formula, symmetry, theory, remark, excess enthalpy over a mechanical mixture of F-43m BaSrSi and F-43m BaSrGe [meV/atom]
Ba4Sr4Si3Ge, No. 215, DFT-HSE06, -, 0.081
Ba2Sr2SiGe, P-4m2, DFT (LDA), doubtful: it includes the strain energy of another functional's geometry, -0.057